Calculated properties

compound; space group; system; method; energy relative to the unstrained cell [meV/atom]; mean in-plane stress, positive in tension [GPa]
Nb4Ta3ZrN8; P3m1, no. 156; under biaxial strain of +0.75% in the (0001) plane; PET-OMAD-S (machine-learned potential); 1.999; 4.001